Calculated properties

| compound | system | functional | remark | result |
|---|---|---|---|---|
| acetic acid-assisted hydrolysis of the Si-N bond of Si(NHSiH3)2(OH)-NHSiH3 (a cluster model of silicon nitride) in aqueous solution | 3 further explicit waters, etchant at 1 mol/L, an alternative to the lowest path found, associative path | r2SCAN-D4/SMD//B3LYP-D4 | this method missed its lab check; ωB97M-V's Si-N barriers are far below those from measured etch rates | Gibbs free energy barrier at 25 °C (largest rise from the reactants or any preceding minimum) 58.4 kJ mol⁻¹ |
| wz-CdS (P6_3mc) with Al substituting on 6.25% of the Cd sites, 1.2×10²¹ cm⁻³ | periodic array of neutral dopants, at the undoped r2SCAN+rVV10 lattice, no spin-orbit coupling | HSE06 on r2SCAN geometries | this method missed its lab check | conductivity effective mass along c (pristine host, rigid-band model, same electron density) 0.460 m_e; in-plane (⊥ c) electron optical mass for the rigid-band host at equal carrier concentration 0.493 m_e |